{"compound": "elementary step *Zn(C2H5)2 + *WCl6 → *Zn(C2H5)2Cl + *WCl5 on the W(110) surface", "method": "harmonic transition-state theory on optB88-vdW//rev-vdW-DF2", "remark": "the same calculation in rev-vdW-DF2 missed its lab check on barriers; only an estimate, as no saddle converged", "log10 of the forward rate constant in site⁻¹ s⁻¹ at 200 °C and unit coverages": 6.7, "log10 of the forward rate constant in site⁻¹ s⁻¹ at 300 °C and unit coverages": 7.7, "log10 of the forward rate constant in site⁻¹ s⁻¹ at 400 °C and unit coverages": 8.4}
{"compound": "reaction AlH3(N(CH3)3)* → AlH3* + N(CH3)3* on Al-terminated Al3Ti(110) precovered with 7.1 CH3 per nm²", "system": "in-plane cell area 1.4 nm²", "method": "harmonic transition-state theory on rev-vdW-DF2", "remark": "this method missed its lab check on clean surfaces' barriers; an adsorbed state may be short-lived; the layer has a lower arrangement that the search missed; the search may have missed a lower arrangement of the layer; the layer is metastable; may be too fast, as any rise to the separated fragments isn't counted", "log₁₀ of the forward rate constant kf (s⁻¹) at 200 °C": 11.4, "log₁₀ of the forward rate constant kf (s⁻¹) at 300 °C": 11.8, "log₁₀ of the forward rate constant kf (s⁻¹) at 400 °C": 12.1}
{"compound": "the reaction CH3CH(CH3)NC(CH2)NCH(CH2)CH2* → CH3C(CH3)NC(CH2)NCH(CH2)CH2* + H* on Ni/Si-terminated NiSi(010) (axes b < a < c)", "method": "harmonic transition-state theory on rev-vdW-DF2", "remark": "this method missed its lab check on barriers", "log₁₀ of the forward rate constant kf (s⁻¹) at 200 °C": 4.3, "log₁₀ of the forward rate constant kf (s⁻¹) at 300 °C": 6.0, "log₁₀ of the forward rate constant kf (s⁻¹) at 400 °C": 7.2, "log10 of the reverse reaction rate per site in s⁻¹ at unit coverages and 300 °C": 7.7}
{"compound": "elementary step Ru(CH3NC(CH3)NCH2)* ⟶ Ru* + CH3NC(CH3)NCH2* on Al/Ru-terminated RuAl(110)", "method": "harmonic transition-state theory on rev-vdW-DF2", "remark": "this method missed its lab check on barriers; the saddle has no imaginary mode on a rigid slab", "log₁₀ of the forward rate constant kf (s⁻¹) at 200 °C": 3.0, "log₁₀ of the forward rate constant kf (s⁻¹) at 300 °C": 4.6, "log₁₀ of the forward rate constant kf (s⁻¹) at 400 °C": 5.7, "log10 of the reverse reaction rate per site in s⁻¹ at unit coverages and 300 °C": 5.2}
{"compound": "cyclo[CH(SiI2)CHCHCHCH]* → cyclo[CH(SiI)CHCHCHCH]* + I* on the Mo/Si-terminated tetragonal MoSi2(110) surface", "method": "harmonic transition-state theory on optB88-vdW//rev-vdW-DF2", "remark": "the same calculation in rev-vdW-DF2 missed its lab check on barriers; the saddle has no imaginary mode on a rigid slab", "log₁₀ of the forward rate constant kf (s⁻¹) at 200 °C": 6.6, "log₁₀ of the forward rate constant kf (s⁻¹) at 300 °C": 7.6, "log₁₀ of the forward rate constant kf (s⁻¹) at 400 °C": 8.3, "log10 of the reverse reaction rate per site in s⁻¹ at unit coverages and 300 °C": 5.7}
{"compound": "decomposition of Al(CH3)3* to Al(CH3)2* + CH3* on PF3-covered Al/Ni-terminated NiAl(110) at 2.1 PF3/nm²", "system": "in-plane cell area 0.94 nm²", "method": "harmonic transition-state theory on rev-vdW-DF2", "remark": "this method missed its lab check on clean surfaces' barriers; may be too fast, as any rise to the separated fragments isn't counted", "log₁₀ of the forward rate constant kf (s⁻¹) at 200 °C": 11.0, "log₁₀ of the forward rate constant kf (s⁻¹) at 300 °C": 11.3, "log₁₀ of the forward rate constant kf (s⁻¹) at 400 °C": 11.4, "log10(reaction probability per collision from the gas) at 300 °C, site blocking by the layer ignored": -0.3}
{"compound": "CH3CH2I* → C2H5* + I* on Ir(111) precovered with 11.6 F/nm²", "system": "in-plane cell area 1.03 nm²", "method": "harmonic transition-state theory on RPBE//rev-vdW-DF2", "log₁₀ of the forward rate constant kf (s⁻¹) at 200 °C": 7.6, "log₁₀ of the forward rate constant kf (s⁻¹) at 300 °C": 8.7, "log₁₀ of the forward rate constant kf (s⁻¹) at 400 °C": 9.4, "log10 of the reverse reaction rate per site in s⁻¹ at unit coverages and 300 °C": 4.4}
{"compound": "SiH2Cl2* → SiHCl2* + H* on O-precovered, Si-terminated tetragonal WSi2(112) (12.9 O/nm²)", "system": "in-plane cell area 1.24 nm²", "method": "harmonic transition-state theory on rev-vdW-DF2", "remark": "this method missed its lab check on clean surfaces' barriers; the surface itself rearranges; the barrier may be too high, as the path starts above the reactants' lowest state; the layer rearranges into a higher form than its reference, and a lower one may exist; may include a further rebuilding of the surface", "log₁₀ of the forward rate constant kf (s⁻¹) at 200 °C": -8.8, "log₁₀ of the forward rate constant kf (s⁻¹) at 300 °C": -5.2, "log₁₀ of the forward rate constant kf (s⁻¹) at 400 °C": -2.7, "log10 of the reverse reaction rate per site in s⁻¹ at unit coverages and 300 °C": -7.3}
{"compound": "the reaction Ru(CH2CHCHCH2)(PhEt)* → Ru(CH2CHCHCH2)* + PhEt* on Ru(10-15) precovered with 5.9 O per nm²", "system": "1.69 nm² cell, PhEt: ethylbenzene", "method": "harmonic transition-state theory on r2SCAN+rVV10//rev-vdW-DF2", "remark": "the same calculation in rev-vdW-DF2 missed its lab check on clean surfaces' barriers; the layer rearranges into a higher form than its reference, and a lower one may exist; the search may have missed a lower arrangement of the layer; a lower path, on which other bonds change too, may exist; only an estimate, as no saddle converged; may be too fast, as any rise to the separated fragments isn't counted", "log₁₀ of the forward rate constant kf (s⁻¹) at 200 °C": 6.5, "log₁₀ of the forward rate constant kf (s⁻¹) at 300 °C": 7.6, "log₁₀ of the forward rate constant kf (s⁻¹) at 400 °C": 8.3, "log10(reaction probability per collision from the gas) at 300 °C, site blocking by the layer ignored": 0.0}
{"compound": "BH2F* dissociation to BH2* + F* at the (100) surface of rhodium", "method": "harmonic transition-state theory on rev-vdW-DF2", "remark": "this method missed its lab check on barriers; the path may rise further; only an estimate, as no saddle converged; further bonds break past the saddle", "log₁₀ of the forward rate constant kf (s⁻¹) at 200 °C": 12.0, "log₁₀ of the forward rate constant kf (s⁻¹) at 300 °C": 12.0, "log₁₀ of the forward rate constant kf (s⁻¹) at 400 °C": 12.1, "log10 of the reverse reaction rate per site in s⁻¹ at unit coverages and 300 °C": 1.3, "reactive sticking coefficient at 300 °C (log10)": -0.9}
{"compound": "the reaction SiH3Cl* → SiH3* + Cl* on Si-terminated IrSi(011) (axes b < a < c) precovered with 19.1 Ir per nm²", "system": "1.57 nm² cell", "method": "harmonic transition-state theory on r2SCAN+rVV10//rev-vdW-DF2", "remark": "the same calculation in rev-vdW-DF2 missed its lab check on clean surfaces' barriers; it may split as it lands; the path may rise further; only an estimate, as no saddle converged; may be too fast, as any rise to the separated fragments isn't counted; a reactant or product has no intact minimum; further bonds break past the saddle", "log₁₀ of the forward rate constant kf (s⁻¹) at 200 °C": 9.8, "log₁₀ of the forward rate constant kf (s⁻¹) at 300 °C": 10.1, "log₁₀ of the forward rate constant kf (s⁻¹) at 400 °C": 10.3}
{"compound": "the reaction SiHI* → SiI* + H* on Si/Ti-terminated C54-TiSi2(131) (axes a < b < c)", "method": "harmonic transition-state theory on r2SCAN+rVV10//rev-vdW-DF2", "remark": "the same calculation in rev-vdW-DF2 missed its lab check on barriers", "log₁₀ of the forward rate constant kf (s⁻¹) at 200 °C": 9.1, "log₁₀ of the forward rate constant kf (s⁻¹) at 300 °C": 9.8, "log₁₀ of the forward rate constant kf (s⁻¹) at 400 °C": 10.3, "log10 of the reverse reaction rate per site in s⁻¹ at unit coverages and 300 °C": 10.1}
{"compound": "dissociation of adsorbed HCOOH into adsorbed CHOH and O on N(CH3)2-precovered Mo(110) (2.7 N(CH3)2 per nm²)", "system": "in-plane cell area 1.12 nm²", "method": "harmonic transition-state theory on r2SCAN+rVV10//rev-vdW-DF2", "remark": "the same calculation in rev-vdW-DF2 missed its lab check on clean surfaces' barriers; the barrier may be too high, as the path starts above the reactants' lowest state", "log₁₀ of the forward rate constant kf (s⁻¹) at 200 °C": 9.1, "log₁₀ of the forward rate constant kf (s⁻¹) at 300 °C": 9.9, "log₁₀ of the forward rate constant kf (s⁻¹) at 400 °C": 10.5, "log10 of the reverse reaction rate per site in s⁻¹ at unit coverages and 300 °C": -3.3}
{"compound": "surface step Al(C2H5)Br2* → AlBr2* + C2H5* on Al-terminated ZrAl3(110) with the D0₂₃ structure", "method": "harmonic transition-state theory on RPBE//rev-vdW-DF2", "remark": "the saddle is mainly another motion than the bond's breaking", "log₁₀ of the forward rate constant kf (s⁻¹) at 200 °C": 8.4, "log₁₀ of the forward rate constant kf (s⁻¹) at 300 °C": 9.1, "log₁₀ of the forward rate constant kf (s⁻¹) at 400 °C": 9.6, "log10 of the reverse reaction rate per site in s⁻¹ at unit coverages and 300 °C": 9.4, "reactive sticking coefficient at 300 °C (log10)": -0.1}
{"compound": "the reaction N(CH3)3* → CH3N(CH2)CH3* + H* on Al-terminated Ni2Al3(10-11)", "method": "harmonic transition-state theory on optB88-vdW//rev-vdW-DF2", "remark": "the same calculation in rev-vdW-DF2 missed its lab check on barriers", "log₁₀ of the forward rate constant kf (s⁻¹) at 200 °C": 1.1, "log₁₀ of the forward rate constant kf (s⁻¹) at 300 °C": 3.1, "log₁₀ of the forward rate constant kf (s⁻¹) at 400 °C": 4.5, "log10 of the reverse reaction rate per site in s⁻¹ at unit coverages and 300 °C": -3.4, "reactive sticking coefficient at 300 °C (log10)": -4.4}
{"compound": "loss of one H atom from adsorbed CH3OH to the Hf/N-terminated HfN(100) surface, leaving CH2OH* and H*", "method": "harmonic transition-state theory on RPBE//rev-vdW-DF2", "log₁₀ of the forward rate constant kf (s⁻¹) at 200 °C": -3.9, "log₁₀ of the forward rate constant kf (s⁻¹) at 300 °C": -1.2, "log₁₀ of the forward rate constant kf (s⁻¹) at 400 °C": 0.8, "log10 of the reverse reaction rate per site in s⁻¹ at unit coverages and 300 °C": -4.1, "reactive sticking coefficient at 300 °C (log10)": -15.1}
{"compound": "reaction Zr(CH3)2Cp2* + H* → Zr(CH3)Cp2* + CH4* on Si-terminated ZrSi2(021) (axes c < a < b)", "method": "harmonic transition-state theory on RPBE//rev-vdW-DF2", "log10 of the forward rate constant in site⁻¹ s⁻¹ at 200 °C and unit coverages": -4.3, "log10 of the forward rate constant in site⁻¹ s⁻¹ at 300 °C and unit coverages": -1.3, "log10 of the forward rate constant in site⁻¹ s⁻¹ at 400 °C and unit coverages": 0.8, "log10 of the reverse reaction rate per site in s⁻¹ at unit coverages and 300 °C": -4.6}
{"compound": "CH3CH* dissociation to CH2CH* + H* over Si-terminated HfSi(210) (lattice constants b < c < a)", "method": "harmonic transition-state theory on RPBE//rev-vdW-DF2", "log₁₀ of the forward rate constant kf (s⁻¹) at 200 °C": 5.4, "log₁₀ of the forward rate constant kf (s⁻¹) at 300 °C": 6.8, "log₁₀ of the forward rate constant kf (s⁻¹) at 400 °C": 7.7, "log10 of the reverse reaction rate per site in s⁻¹ at unit coverages and 300 °C": 9.8}
{"compound": "Ta(NH3)Br5* dissociation into TaBr5* + NH3* on the nitrogen-terminated (10-11) surface of ε-TaN", "method": "harmonic transition-state theory on rev-vdW-DF2", "remark": "this method missed its lab check on barriers; the path may rise further; only an estimate, as no saddle converged; a reactant or product has no intact minimum; further bonds break past the saddle", "log₁₀ of the forward rate constant kf (s⁻¹) at 200 °C": 10.1, "log₁₀ of the forward rate constant kf (s⁻¹) at 300 °C": 10.6, "log₁₀ of the forward rate constant kf (s⁻¹) at 400 °C": 10.9}
{"compound": "surface step AlH(CH3)2I* + Cu* → Al(CH3)2I* + CuH* on the Al/Cu-terminated (001) surface of η2-CuAl, indexed with axes b < c < a", "method": "harmonic transition-state theory on rev-vdW-DF2", "remark": "this method missed its lab check on barriers; the saddle is only one stage's, and another may be higher; the barrier may be too low, as DFT didn't follow the whole path; DFT didn't follow the whole path", "log10 of the forward rate constant in site⁻¹ s⁻¹ at 200 °C and unit coverages": 10.0, "log10 of the forward rate constant in site⁻¹ s⁻¹ at 300 °C and unit coverages": 10.3, "log10 of the forward rate constant in site⁻¹ s⁻¹ at 400 °C and unit coverages": 10.5, "log10 of the reverse reaction rate per site in s⁻¹ at unit coverages and 300 °C": 6.4}
{"compound": "Al(CH3)3* → Al(CH3)2* + CH3* on the (110) face of RhAl, Al/Rh-terminated, with 7.9 CH3 nm⁻² preadsorbed", "system": "in-plane cell area 1.01 nm²", "method": "harmonic transition-state theory on optB88-vdW//rev-vdW-DF2", "remark": "the same calculation in rev-vdW-DF2 missed its lab check on clean surfaces' barriers; an adsorbed state may be short-lived; the barrier may be too high, as the path starts above the reactants' lowest state", "log₁₀ of the forward rate constant kf (s⁻¹) at 200 °C": -10.3, "log₁₀ of the forward rate constant kf (s⁻¹) at 300 °C": -6.9, "log₁₀ of the forward rate constant kf (s⁻¹) at 400 °C": -4.5}
{"compound": "reaction AlH(CH3)2* → AlH(CH3)* + CH3* on Al/Cu-terminated θ-CuAl2(101)", "method": "harmonic transition-state theory on r2SCAN+rVV10//rev-vdW-DF2", "remark": "the same calculation in rev-vdW-DF2 missed its lab check on barriers; it probably has a faster way to split", "log₁₀ of the forward rate constant kf (s⁻¹) at 200 °C": 10.3, "log₁₀ of the forward rate constant kf (s⁻¹) at 300 °C": 10.6, "log₁₀ of the forward rate constant kf (s⁻¹) at 400 °C": 10.8, "log10 of the reverse reaction rate per site in s⁻¹ at unit coverages and 300 °C": 9.7, "reactive sticking coefficient at 300 °C (log10)": 0.0}
{"compound": "the reaction CoCl2* + Si* → CoCl* + SiCl* on Si-terminated CoSi2(111) precovered with 16.1 Si per nm²", "system": "1.12 nm² cell", "method": "harmonic transition-state theory on RPBE//rev-vdW-DF2", "remark": "it may split as it lands; the barrier may be too low, as DFT didn't follow the whole path; DFT didn't follow the whole path", "log10 of the forward rate constant in site⁻¹ s⁻¹ at 200 °C and unit coverages": 10.7, "log10 of the forward rate constant in site⁻¹ s⁻¹ at 300 °C and unit coverages": 11.1, "log10 of the forward rate constant in site⁻¹ s⁻¹ at 400 °C and unit coverages": 11.4}
{"compound": "decomposition of HCN* to CN* + H* on the Al/Co termination of CoAl(110) in the presence of preadsorbed aluminum (14.3 atoms/nm²)", "system": "in-plane cell area 0.91 nm²", "method": "harmonic transition-state theory on rev-vdW-DF2", "remark": "this method missed its lab check on clean surfaces' barriers", "log₁₀ of the forward rate constant kf (s⁻¹) at 200 °C": -0.5, "log₁₀ of the forward rate constant kf (s⁻¹) at 300 °C": 2.1, "log₁₀ of the forward rate constant kf (s⁻¹) at 400 °C": 3.9, "log10 of the reverse reaction rate per site in s⁻¹ at unit coverages and 300 °C": 0.1, "reactive sticking coefficient at 300 °C (log10)": -0.6}
{"compound": "TiF4* + Si* → TiF3* + SiF* on the Si/Ti-terminated Ti5Si3(0001) surface", "method": "harmonic transition-state theory on r2SCAN+rVV10//rev-vdW-DF2", "remark": "the same calculation in rev-vdW-DF2 missed its lab check on barriers; run without spin, with rev-vdW-DF2's change with spin added; the program warned about an electronic state; a lower path, on which other bonds change too, may exist", "log10 of the forward rate constant in site⁻¹ s⁻¹ at 200 °C and unit coverages": -3.4, "log10 of the forward rate constant in site⁻¹ s⁻¹ at 300 °C and unit coverages": -0.6, "log10 of the forward rate constant in site⁻¹ s⁻¹ at 400 °C and unit coverages": 1.4, "log10 of the reverse reaction rate per site in s⁻¹ at unit coverages and 300 °C": -0.9}
{"compound": "Mo(C6H6)2(NH3)_ads → Mo(C6H6)(NH3)_ads + C6H6_ads on Mo2N(001) (β phase, Mo/N surface termination)", "method": "harmonic transition-state theory on r2SCAN+rVV10//rev-vdW-DF2", "remark": "the same calculation in rev-vdW-DF2 missed its lab check on barriers; an adsorbate's ring lies on the surface, and has nearly left its metal", "log₁₀ of the forward rate constant kf (s⁻¹) at 200 °C": 6.4, "log₁₀ of the forward rate constant kf (s⁻¹) at 300 °C": 7.7, "log₁₀ of the forward rate constant kf (s⁻¹) at 400 °C": 8.7}
{"compound": "H loss from SiHI2* to give SiI2* and H* on the Si-terminated (110) facet of Mo3Si already carrying 4.4 Cl adatoms per nm²", "system": "in-plane cell area 1.35 nm²", "method": "harmonic transition-state theory on rev-vdW-DF2", "remark": "this method missed its lab check on clean surfaces' barriers; the layer rearranges into a higher form than its reference, and a lower one may exist", "log₁₀ of the forward rate constant kf (s⁻¹) at 200 °C": 9.8, "log₁₀ of the forward rate constant kf (s⁻¹) at 300 °C": 10.4, "log₁₀ of the forward rate constant kf (s⁻¹) at 400 °C": 10.8}
{"compound": "reaction RhCl(CO)2* → RhCl(CO)* + CO* on Si-terminated MnP-type RhSi(011) (axes b < a < c) precovered with 12.6 H per nm²", "system": "in-plane cell area 1.58 nm²", "method": "harmonic transition-state theory on RPBE//rev-vdW-DF2", "remark": "the layer rearranges into a higher form than its reference, and a lower one may exist; it may split as it lands; the barrier may be too high, as the path starts above the reactants' lowest state; the saddle has no imaginary mode on a rigid slab; may be too fast, as any rise to the separated fragments isn't counted", "log₁₀ of the forward rate constant kf (s⁻¹) at 200 °C": -2.4, "log₁₀ of the forward rate constant kf (s⁻¹) at 300 °C": 0.2, "log₁₀ of the forward rate constant kf (s⁻¹) at 400 °C": 2.0}